Calculated properties

Ti6C5O (C2/m, no. 12), neutral vacancy on the titanium sublattice (VTi) (site 1 of 2), 36-atom host supercell by DFT (r2SCAN) => D(E) averaged from about 0.4 eV below to about 0.4 eV above EF 0.205 states/eV per atom
SrCa2Te3 (P-3m1) by hybrid DFT (HSE06) => theoretical band gap 2.35 eV
(010) GaAu5Sc6 surface (Cmmm, no. 65), 14.3 Å thick layer by DFT (r2SCAN) => vacuum work function 3.75 eV
(101) Co5Si surface (P4/mmm, no. 123), 5.0 Å thick layer by DFT (PBEsol) => vacuum work function 4.60 eV
Ca2La2Ru (P2/m), Ir substituting for Ru, 1 in 6 by MS-PBEl (remark: doubtful: it includes the strain energy of another functional's geometry) => energy of substitution -0.95 eV
Cd8SSe2Te5 (Pmm2), neutral Se-on-Te antisite (site 1 of 3), 32-atom cell, from the pure elements by revTPSS (remark: doubtful: it includes the strain energy of another functional's geometry) => formation enthalpy -0.40 eV
Al2GaInP2SbAs (Cm, no. 8) by PET-OMat-S+D3(BJ) (machine-learned potential) => G_Hill 27.59 GPa, VRH Young's modulus 72.32 GPa, maximum zone-centre vibrational frequency of the computational cell 402.4 1/cm, energy of mixing ΔE_mix (reference states: InGaAl2P2Sb2 and InGaAl2P2As2, both in space group Cm) 16.52 meV atom⁻¹, νH 0.310, theoretical Vickers hardness (Hv, empirical model) 4.167 GPa
kesterite Cu2ZnSnSe4 (I-4) by r2SCANh => theoretical energy gap between occupied and unoccupied states 0.742 eV